Simulation summary

Crystal  Symmetry  Case  Theory  Remark  Result
modified-fluorite RuO2  -  Sb_Ru center, 1 in 8  DFT (PBEsol)  -  density of states N(E) averaged over approximately EF ± 0.4 eV 0.571 states/eV per atom
delafossite CuAlO2  R-3m  W substituting for Al, 1 in 13  HLE16  -  total magnetic moment per cell 2.999 μB; largest local magnetic moment (spin contribution) 2.592 μB
orthorhombic Cd2ZnS3  Pmn2_1, #31  Zn_Cd× center (site 2 of 2), 24-atom cell  DD-r²SCANH  -  computed maximum gap around the Fermi energy 2.875 eV; computed occupied-unoccupied gap 2.875 eV
Mg2CdZnTe4  Amm2  In substituting for Cd, 1 in 4  r2SCAN meta-GGA  -  substitutional energy 1.1 eV
orthorhombic ordered PbS0.4Se0.6  Immm, #71  (001) slab, 10.6 Å film  HSE06 hybrid DFT  -  surface formation energy 0.5 J m⁻²
Cu3Au-type TiPt3  -  -  r2SCAN meta-GGA  -  density of states N(E) averaged over approximately EF ± 0.4 eV 0.681 states/eV per atom
beta-MoSi2  P6_222, #180  Br_Si center, 1 in 18  HSE06 hybrid DFT  -  computed occupied-unoccupied gap 0.000 eV
NiAs-type AlAs  -  -  revTPSS  -  density of states N(E) averaged over approximately EF ± 0.4 eV 0.203 states/eV per atom
Al2B3P4As  Cm  -  DFT (PBEsol)  doubtful: it relaxed to a cell whose proportions differ from the given one's by over 8%  mean atomic volume 15 Å^3/atom
orthorhombic AgSn5  Fmmm, #69  -  HISS  -  density of states N(E) averaged over approximately EF ± 0.4 eV 0.360 states/eV per atom
AuCuGa2O4  P-6m2  -  r²SCAN+D4  -  enthalpy of formation -1.5 eV per atom
rhombohedral TiCu2Al4  R3m, #160  Mo_Ti center, 1 in 4  r2SCAN meta-GGA  -  lattice constant a 2.814 Å; lattice parameter c 45.01 Å; average distance from the dopant site to its 12 nearest neighbors 2.798 Å; per-atom volume change ΔV/V0 -0.603 %
rhombohedral PdTe  R3m, #160  -  r²SCAN+rVV10  -  density of states N(E) averaged over approximately EF ± 0.2 eV 0.427 states/eV per atom
monoclinic RbHgBr3  C2/m, #12  (110) slab, 8.3 Å film  WC  doubtful: it includes the strain energy of another functional's geometry  surface formation energy 0.1 J m⁻²
Zr5TaZn4  P4/mmm  neutral Zn vacancy (next to 1 Ta, 5 Zn and 8 Zr), 40-atom cell, from the pure elements  r2SCAN meta-GGA  -  energy of formation 1.8 eV
monoclinic ordered In0.5Al0.5As0.25Sb0.75  Pm, #6  V_In× center (next to 4 Sb), 32-atom cell  B1WC  -  total magnetic moment per cell 1 μB; largest local magnetic moment (spin contribution) 0.234 μB